r2SCAN+rVV10 run on trigonal PaGaHgCl6 (space group P-31c) finished: electron occupation of the 5f subshell per protactinium atom = 1.6, mean energy of the filled protactinium 5f states measured from the valence band edge = -2.90 eV, electron occupation of the 3p subshell per chlorine atom = 5.2, mean energy of the filled chlorine 3p states measured from the valence band edge = -3.37 eV